Calculated properties

We ran a photodiode's simulation (drift-diffusion, with HSE06's gap and carriers and r2SCAN+rVV10's spectrum) on monoclinic ruthenium arsenide (RuAs4) (space group C2/c) (wavelength: 980, thickness: 1000, diameter: 20, bias: 1, gap: HSE06, bands: hse06) and found that its quantum efficiency at 980 nm is 0.00 % and its bandwidth-efficiency product is 0.00 GHz.
When IrSbSe (space group Pmn21) (wavelength: 980, thickness: 1000, diameter: 20, bias: 1, gap: HSE06, bands: hse06) is calculated with a photodiode's simulation (drift-diffusion, with HSE06's gap and carriers and r2SCAN's spectrum), the quantum efficiency at 980 nm is 0.00 % and the bandwidth-efficiency product is 0.00 GHz.